Compound  Case  Method  Remark  Segregation energy from the film center, negative if favorable [eV per Sc]
free-standing (001) slab of monoclinic (P21/c) ZrO₂ with 6 cation layers  2×1 cell, bare, doped with 2 Sc for Zr and 1 O vacancy per 54 Å² cell, dopants in the second cation layer  LDA on r2SCAN+rVV10 geometries  the same calculation in r2SCAN+rVV10 missed its lab check; includes a move of the O vacancy to the surface; the doped film is only metastable with the dopants in the middle; includes a rearrangement of a face with the dopants in the middle  -0.316